First-principles data

Al0.75Sc0.25N (wurtzite), Y content 8.33% of cation sites, (0001) film under -2% biaxial strain, one quasirandom Al32Sc12Y4N48 supercell, lowest of the unconstrained polarization-reversal paths found, 48 f.u. reversed by HSE06 on r2SCAN+rVV10 geometries (remark: not checked against measurements) -> barrier height for polarization switching 64.9 meV per formula unit
lanthanum- and yttrium-doped Pca2_1 Hf0.5Zr0.5O2 with the two dopants on 3.12% and 3.12% of the cation sites respectively and 1.56% of the O sites vacant for charge compensation, no applied stress, one quasirandom Hf15Zr15LaYO63 supercell, single-domain homogeneous reversal by way of the T phase (P4_2/nmc) by r2SCAN+rVV10 (remark: not checked against measurements) -> barrier height for polarization switching 56.1 meV per formula unit, ΔE(reversed − initial), same dopant site occupancy 30.8 meV per formula unit, spontaneous polarization Ps (half the switched charge along c) 47.9 μC/cm2